First-principles data

| Formula | Theory | Energy relative to the Cc structure [meV/atom] |
|---|---|---|
| rutile tin dioxide | SevenNet-l3i5 (machine-learned potential) | -355.4 |